Computed values

CsRbLi4BiSb (Pmm2) by hybrid DFT (HSE06) -> longest Rb bond length in the first coordination shell 4.158 Å
Rb2AcBiS4 (P2/m), P = 2 GPa by DFT (r2SCAN) -> longest Rb bond length in the first coordination shell 3.352 Å, dilatation ΔV/V -4.508 %
Rb2AuCuSe2 (C2/m), -2% axial strain in the [001] direction by DFT (r2SCAN) -> longest Rb bond length in the first coordination shell 3.692 Å, average transverse strain 0.557 %
Rb2PdHg2Cl8 (C2/m), sheared by +1.5% between the [010] and [001] axes by DFT (r2SCAN) (remark: doubtful: two programs disagree under PBEsol) -> longest Rb bond length in the first coordination shell 3.667 Å
CsRbTe2 (Pmc21) by hybrid DFT (HSE06) -> longest Rb bond length in the first coordination shell 4.324 Å
RbCdIrBr4Cl2 (C2), (100) biaxial strain, ε = +1.2% by DFT (r2SCAN) -> longest Rb bond length in the first coordination shell 3.559 Å, relative change in the (100) interplanar spacing -1.167 %
Rb2SrCd2S4 (C2/m), +2% biaxial strain in the (001) plane by DFT (r2SCAN) -> longest Rb bond length in the first coordination shell 4.352 Å, relative change in the (001) interplanar spacing -1.039 %
RbInSe (Cmcm), -1% axial strain in the [010] direction by DFT (r2SCAN) -> longest Rb bond length in the first coordination shell 4.366 Å, average transverse strain 0.182 %
CsRb2NbSe3Te (Cm), +3% axial strain in the [010] direction by hybrid DFT (HSE06) -> longest Rb bond length in the first coordination shell 3.827 Å
RbAsS2 (Cc), (010) biaxial strain, ε = +2% by DFT (r2SCAN) -> longest Rb bond length in the first coordination shell 3.739 Å, relative change in the (010) interplanar spacing -0.934 %
Cs3RbCu2P2 (Pm), (100) biaxial strain, ε = -1.2% by DFT (r2SCAN) -> longest Rb bond length in the first coordination shell 4.020 Å
CsRb5Au2Br4 (C2/m), (001) biaxial strain, ε = -1.5% by DFT (r2SCAN) -> longest Rb bond length in the first coordination shell 3.507 Å, relative change in the (001) interplanar spacing 1.796 %